Computed values

[LAK] Mg2MnBr6 [P-31m]: largest atomic spin magnetic moment = 4.516 Bohr magnetons
[PBEsol] PbFCl-type CaHCl, sodium substitutional on calcium, 1 in every 8 substituted: net magnetic moment of the simulation cell (spin only) = 0.989 Bohr magnetons, largest atomic spin magnetic moment = 0.108 Bohr magnetons
[optB88-vdW] calcium platinum copper germanide (Ca2Pt4CuGe3) [#115], neutral vacant platinum site (site 2 of 3), 30-atom simulation cell: average DOS within approximately ±0.4 eV of the Fermi level = 0.449 states/eV per atom
[HSE06] magnesium cadmium zinc oxide (MgCdZn3O5) [#8]: calculated largest eigenvalue gap in the neighborhood of the Fermi level = 2.348 eV, calculated energy separation between the highest filled and lowest empty states = 2.348 eV
[WC] silver cadmium gallium oxide (AgCd2GaO4) [#121] (remark: doubtful: the average over energy may be far from the value at the Fermi level itself, and can even change the other way): average DOS within approximately ±0.4 eV of the Fermi level = 0.254 states/eV per atom
[rMS-RPBEl] SrGa2Al6 [P4/mmm], neutral Al-on-Ga antisite, 36-atom cell, from the pure elements (remark: doubtful: it includes the strain energy of another functional's geometry): defect formation enthalpy ΔHf = 0.48 eV
[r2SCAN+SOC] AlGa4N2P3 [#160], germanium substitutional on gallium (site 3 of 4), 1 in every 12 substituted (remark: doubtful: it includes the strain energy of another functional's geometry): substitutional energy = 1.61 eV
[r2SCAN] Li8Pb3 [C2/m], (110) surface, 8.1 Å film: vacuum work function = 3.77 eV
[PBEsol] ScTiNi intermetallic [#62], (001)-oriented surface, 3.7-Å-thick slab: average DOS within approximately ±0.2 eV of the Fermi level = 1.535 states/eV per atom
[MACE-MPA-0 (machine-learned potential)] CdPb2S2Se [#1] (remark: without LO-TO splitting): highest phonon wavenumber at q = 0 (without LO–TO splitting) = 244 cm⁻¹
[HSEsol] iron chromium sulfide (FeCr2S4) [#12], (001)-oriented surface, 15.3-Å-thick slab: net magnetization = 1.06 μB/atom
[r2SCAN] Al4GaAs2Sb3 [#119], (100)-oriented surface, 6.3-Å-thick slab: VBM depth below vacuum = 5.07 eV
[PBEsol] CdSiSb2, (110)-oriented film, thickness: approx. 9 Å, indexing: ordered cell: calculated direct gap Eg,dir = 0.413 eV
[r2SCAN+rVV10] SrCo2Al9 intermetallic [#191], nickel substitutional on cobalt, 1 in every 4 substituted: substitutional energy = 0.00 eV
[r2SCAN] Hf2GeSiO8 [#35], vanadium substitutional on silicon, 1 in every 4 substituted: substitutional energy = 0.18 eV
[r2SCAN] Sn3Ge3Si8 [#1]: average DOS within approximately ±0.4 eV of the Fermi level = 0.043 states/eV per atom
[mBEEF] Ta2GaC MAX phase [P63/mmc], W substituting for Ta, 1 in 16: average DOS within approximately ±0.4 eV of the Fermi level = 0.359 states/eV per atom
[r2SCAN+SOC] Sc3AsS2 [#164], antimony substitutional on arsenic, 1 in every 4 substituted: substitutional energy = 1.57 eV
[PET-MAD-S 1.6 (machine-learned potential)] CaPd6In6 intermetallic [#71]: ΔEf = -0.59 eV per atom
[r2SCAN] Pt5Ni4 intermetallic [#12]: average volume per atom = 13.4 Å³ per atom
[HSE06+D3(BJ)] Sn3HfS6Se2 [#156], neutral vacant sulfur site (site 2 of 6), 36-atom simulation cell: calculated largest eigenvalue gap in the neighborhood of the Fermi level = 1.224 eV, calculated energy separation between the highest filled and lowest empty states = 1.224 eV
[HSE06] Ga4In8Sb9P3 [#42]: hole eff. mass (directional harmonic avg.) = 0.076 mₑ
[r2SCAN+D3(BJ)+SOC] HfZrSnS6 [R3], sheet, 2 layers: calculated Eg = 1.04 eV
[PBEsol] Co2Pd6Ni intermetallic [#69], (100)-oriented surface, 7.6-Å-thick slab: average DOS within approximately ±0.2 eV of the Fermi level = 1.357 states/eV per atom, spin polarization around the Fermi energy = -72.69 %, largest atomic spin magnetic moment = 2.177 Bohr magnetons